Calculated properties

Hf2Si (I4/mcm, no. 140) | r2SCAN | volume 18.5 Å³ per atom
NaLiZnTe2 (P3m1) | optB86b-vdW | hole mass (harmonic mean over directions) 0.373 m_e